Computed values

SevenNet-l3i5 (machine-learned potential) run on Mg-Ru-Al compound MgRu2Al3 (#123) finished: bulk elastic modulus = 117 GPa
r2SCAN+D3(BJ) run on GdSI (#59) finished: net spin moment = 2.33 μ_B/atom
PBEsol+SOC run on MgGaAlO4 (C2/m), neutral Al vacancy, 42-atom cell finished: net μ_spin per cell = 2.998 Bohr magnetons, maximum atom-resolved spin moment = 0.513 Bohr magnetons, magnitude of the largest atomic orbital magnetic moment = 0.004 Bohr magnetons
DFT-PBEsol run on Pd-Au compound Pd4Au5, thin film exposing the (001) face, ≈12-Å-thick layer, film plane {100} in the underlying cubic frame finished: length of lattice vector a = 2.836 Å, unit-cell edge length b = 8.478 Å, average nearest-neighbor distance = 2.784 Å, thickness between the outermost atoms = 10.06 Å
DFT-r2SCAN run on Pd5Ag3 (Fmmm), (110) surface, 4.5 Å film finished: vacuum work function = 4.98 eV
DFT-r2SCAN run on Ru-Pt compound Ru6Pt (#166), (0001) face, 15.4 Å thick film finished: average DOS within approximately ±0.2 eV of the Fermi level = 1.075 states/eV per atom
TM run on Ti4Ta3NbTe4 (I4mm) (remark: doubtful: it includes the strain energy of another functional's geometry) finished: mixing energy relative to TiNbTe and TiTaTe in the P4/nmm structure = -0.368 meV per atom
mBEEF run on SrLaAgSTe2 (Cmcm), Bi substituting for Te, 1 in 12 (remark: doubtful) finished: net μ_spin per cell = 0.997 Bohr magnetons, maximum atom-resolved spin moment = 0.235 Bohr magnetons
DFT-HSE06 run on Au-Ni-Bi compound AuNiBi2 (#164), (10-10) face, 15.0 Å thick film finished: calculated VBM–CBM gap = 0.00 eV
r2SCAN+SOC run on SrIrCuZn (R3m), (11-20) surface, 10.7 Å film finished: vacuum work function = 3.48 eV
MACE-MPA-0 (machine-learned potential) run on beryllium cadmium mercury sulfide (BeCdHgS3) (#156), (11-20) face, 3.9 Å thick film finished: surface energy per unit area = 0.10 J/m²
DFT-r2SCAN run on α-Pt2Si, bismuth at the platinum position (Bi_Pt), 1 out of 32 finished: ΔE_sub = 4.43 eV